Compound  Case  Method  Remark  Result
hydroxylated α-cristobalite SiO2(101) (single silanols, 4.9 OH/nm²)  band of the bend of OH bonded to B (mixed with the B-O stretch of OH bonded to B; the 2nd highest in wavenumber of 3 such; one mode per cell) at the reacting site before the step B-O-H* + Hf(NMe2)4 → B-O-Hf(NMe2)3* + HNMe2 (earlier: BCl3 binds at O-H and loses Cl as HCl, then H2O replaces the grafted group's Cl with OH, releasing HCl (twice)), computational cell 1.6 nm² in area  r2SCAN+rVV10  such values missed their lab check in r2SCAN+rVV10  harmonic frequency ω 1045 cm^-1
HfO2(-111) (monoclinic, hydroxylated, terminal OH 2.3/nm², bridging OH 2.3/nm²)  band of the Hf-O stretch of OH bonded to Al and Hf (one mode per cell) at the reacting site after the step O-H* + AlMe3 → O-AlMe2* + CH4, computational cell 1.3 nm² in area  r2SCAN+rVV10  such values missed their lab check in r2SCAN+rVV10; the product may have lower forms; less sure, as it couples to atoms that were held  harmonic frequency ω 409 cm^-1; harmonic wavenumber with deuterium substituted for hydrogen 385 cm^-1